First-principles data

formula; case; functional; remark; result
Ge–O bond cleavage in Ge(OH)₃-OGeH₃ (a cluster model of GeO₂) by OH⁻ in aqueous solution; with 3 extra explicit water molecules and 1 M etchant, via an associative route; LC-ωPBE-D3(BJ)/SMD//B3LYP-D4; this method missed its lab check; "free energy of activation ΔG_act (25 °C, max. rise from reactants or any prior minimum) 37.5 kJ/mol; log10 k (Eyring, per bond, k in s⁻¹, 25 °C, 1 M etchant) 6.2"
H₃O⁺-assisted cleavage of the Si-O bond in the HSQ model cluster SiH₂(OSiH₃)-OSiH₃ by aqueous HF; 3 extra explicit H2O, [preassociated etchant] = 1 M, associative mechanism; ωB97M-V/C-PCM//B3LYP-D4; this method missed its lab check; "free energy of activation ΔG_act (25 °C, max. rise from reactants or any prior minimum) 75.1 kJ/mol; log10 k (Eyring, per bond, k in s⁻¹, 25 °C, 1 M preassociated etchant) -0.4"
the aqueous cleavage of the Si-Sb bond of SiH2(OH)-SbH2 (a cluster model of antimony-doped silicon) by HF; 3 further explicit waters, etchant at 1 mol/L, associative path; ωB97M-V/SMD//B3LYP-D4; this method missed its lab check; "free energy of activation ΔG_act (25 °C, max. rise from reactants or any prior minimum) 55.8 kJ/mol; log10 k (Eyring, per bond, k in s⁻¹, 25 °C, 1 M etchant) 3.0; log10 of the bimolecular Eyring rate constant per bond (L mol⁻¹ s⁻¹, 25 °C, dilute limit) 3.0"
aqueous cleavage of the Si-N bond of Si(NH2)2-NH in the ring Si(NH2)2NH(SiH2NH)2 (a cluster model of silicon nitride) by HF with H3O⁺; 3 extra explicit H2O, [preassociated etchant] = 1 M, associative alternative to the lowest-energy path found; LC-ωPBE-D3(BJ)/SMD//B3LYP-D4; "this method missed its lab check; ωB97M-V's Si-N barriers are far below those from measured etch rates"; free energy of activation ΔG_act (25 °C, max. rise from reactants or any prior minimum) 36.7 kJ/mol
breaking of the Si-N bond by HF₂⁻(aq) in SiN_x modeled as the cluster Si(NH₂)₂F-NHSiH₃; with 2 extra explicit water molecules and 1 M etchant, via an associative route; DLPNO-CCSD(T)/CBS//B3LYP-D4 plus ωB97M-V/SMD solvation; "this method missed its lab check; probably overstates the barrier, as another protonated group would leave first; ωB97M-V's Si-N barriers are far below those from measured etch rates"; "free energy of activation ΔG_act (25 °C, max. rise from reactants or any prior minimum) 61.0 kJ/mol; log10 k (Eyring, per bond, k in s⁻¹, 25 °C, 1 M etchant) 2.1"
aqueous Ga-O scission with H₂O₂ as the etching species (no O-O cleavage, Ga(OH)F(H₂O)-OGa(OH)₂(H₂O) cluster for Ga₂O₃); microsolvated by 3 additional H2O, etchant at 1 M, associative route (new group binds the metal first), not the lowest identified; ωB97M-V/C-PCM//B3LYP-D4; "this method missed its lab check; the metal has fewer neighbors than in many solids, so may react far more easily than its film; the metal may hold too few waters; ωB97M-V's barriers on metals are below measured ones; forms with a further bridge, which can be much lower, were left out"; free energy of activation ΔG_act (25 °C, max. rise from reactants or any prior minimum) 48.9 kJ/mol
aqueous cleavage of the Hf-O bond of Hf(OH)3-OZr(OH)3 (a cluster model of doped or mixed HfO2) by HF2⁻; microsolvated by 3 additional H2O, etchant at 1 M, associative route (new group binds the metal first), not the lowest identified; ωB97M-V/SMD//B3LYP-D4; "this method missed its lab check; the metal has fewer neighbors than in many solids, so may react far more easily than its film; the metal may hold too few waters; ωB97M-V's barriers on metals are below measured ones; forms with a further bridge, which can be much lower, were left out"; free energy of activation ΔG_act (25 °C, max. rise from reactants or any prior minimum) 62.5 kJ/mol
Ge–Te bond cleavage in GeH₂(OH)-TeGeH₃ (a cluster model of GeTe) by OH⁻ in aqueous solution; 3 extra explicit H2O, [etchant] = 1 M, direct route, no adduct; ωB97M-V/C-PCM//B3LYP-D4; this method missed its lab check; "free energy of activation ΔG_act (25 °C, max. rise from reactants or any prior minimum) 34.4 kJ/mol; log10 k (Eyring, per bond, k in s⁻¹, 25 °C, 1 M etchant) 6.8"
aqueous cleavage of the Si-N bond of Si(NHSiH3)2(OH)-NHSiH3 (a cluster model of silicon nitride) by NH2OH (by its O); with 3 extra explicit water molecules and 1 M etchant, via an associative route; r2SCAN-D4/SMD//B3LYP-D4; "this method missed its lab check; ωB97M-V's Si-N barriers are far below those from measured etch rates"; "free energy of activation ΔG_act (25 °C, max. rise from reactants or any prior minimum) 52.2 kJ/mol; log10 k (Eyring, per bond, k in s⁻¹, 25 °C, 1 M etchant) 3.7"
aqueous cleavage of the Al-O bond of Al(OH)2(H2O)-OSi(OH)3 (a cluster model of a silicate of Al) by oxalic acid; 1 M etchant, 3 more waters treated explicitly, bond from the metal to the incoming group forms first; LC-ωPBE-D3(BJ)/SMD//B3LYP-D4; "this method missed its lab check; the metal has fewer neighbors than in many solids, so may react far more easily than its film; the metal may hold too few waters; ωB97M-V's barriers on metals are below measured ones; forms with a further bridge, which can be much lower, were left out"; "free energy of activation ΔG_act (25 °C, max. rise from reactants or any prior minimum) 57.2 kJ/mol; log10 k (Eyring, per bond, k in s⁻¹, 25 °C, 1 M etchant) 2.8"
oxidative attack of aqueous H₂O₂ on the Si–C bond of the Si(OH)₃-CH₃ cluster used to model a low-κ organosilicate; 1 M etchant, +3 explicit H2O, multi-step oxidation; r2SCAN-D4/SMD//B3LYP-D4; this method missed its lab check; "free energy of activation ΔG_act (25 °C, max. rise from reactants or any prior minimum) 118.5 kJ/mol; log10 k (Eyring, per bond, k in s⁻¹, 25 °C, 1 M etchant) -8.0"
Ge–Sn bond cleavage in GeH₂(OH)-SnH₃ (a cluster model of GeSn) by HF₂⁻ in aqueous solution; 3 extra explicit H2O, [etchant] = 1 M, direct route, no adduct; ωB97M-V/C-PCM//B3LYP-D4; this method missed its lab check; "free energy of activation ΔG_act (25 °C, max. rise from reactants or any prior minimum) 98.8 kJ/mol; log10 k (Eyring, per bond, k in s⁻¹, 25 °C, 1 M etchant) -4.5"
rupture of the silicon–oxygen bond of the low-k organosilicate model compound Si(CH₃)₂(OH)-OSiH₃ by the F⁻ anion in an aqueous medium; with 3 extra explicit water molecules and 1 M etchant, via an associative route; ωB97M-V/C-PCM//B3LYP-D4; this method missed its lab check; "free energy of activation ΔG_act (25 °C, max. rise from reactants or any prior minimum) 73.6 kJ/mol; log10 k (Eyring, per bond, k in s⁻¹, 25 °C, 1 M etchant) -0.1"
H₃PO₄-facilitated rupture of the Si–N linkage Si(NH₂)₂-NH by H2O in a cyclic Si(NH₂)₂NH(SiH₂NH)₂ cluster model of silicon nitride under aqueous conditions; with 3 extra explicit water molecules and 1 M etchant, via an associative route other than the lowest route identified; ωB97M-V/SMD//B3LYP-D4; "this method missed its lab check; ωB97M-V's Si-N barriers are far below those from measured etch rates"; free energy of activation ΔG_act (25 °C, max. rise from reactants or any prior minimum) 68.1 kJ/mol
aqueous-phase reaction of Si(OH)₃-OH with HF and H₃O⁺ that breaks the Si–O bond; 3 extra explicit H2O, [preassociated etchant] = 1 M, associative alternative to the lowest-energy path found; PBE0-D3(BJ)/SMD//B3LYP-D4; this method missed its lab check; free energy of activation ΔG_act (25 °C, max. rise from reactants or any prior minimum) 65.0 kJ/mol
aqueous Si–N bond cleavage in Si(NHSiH₃)₂F-NHSiH₃ (Si3N4 cluster model) by H2O with the assistance of H₂SO₄; 3 extra explicit H2O, [preassociated etchant] = 1 M, associative alternative to the lowest-energy path found; PBE0-D3(BJ)/SMD//B3LYP-D4; "this method missed its lab check; rough, as a constrained structure stands in for a saddle; ωB97M-V's Si-N barriers are far below those from measured etch rates"; free energy of activation ΔG_act (25 °C, max. rise from reactants or any prior minimum) 68.6 kJ/mol